Computed values

With PET-OMAD-S (machine-learned potential), we obtain for tantalum(V) oxide (Pmmn) ((100) biaxial strain, ε = +0.8%) (remark: doubtful) an elastic strain energy of 2.192 meV atom⁻¹ and an average in-plane stress (σxx + σyy)/2 (tensile > 0) of 2.966 GPa.
With DFT-r2SCAN, we obtain for HfCo2Cu (P4/mmm) a density of electronic states g(E) within roughly 0.2 eV on either side of the Fermi level of 0.408 states/eV per atom, an average band velocity magnitude at EF of 3.187 10⁵ m/s, a spin polarization around the Fermi energy of -86.42 % and a maximum atom-resolved spin moment of 0.717 μ_B.